| Formula | Space group | Theory | Enthalpy of formation [eV atom⁻¹] |
|---|---|---|---|
| ordered Sn0.2Ge0.8Te | P2_1/m, no. 11 | r2SCAN+rVV10 | -0.06 |
| W2IrB6 | Cmcm, no. 63 | r2SCAN meta-GGA | -0.34 |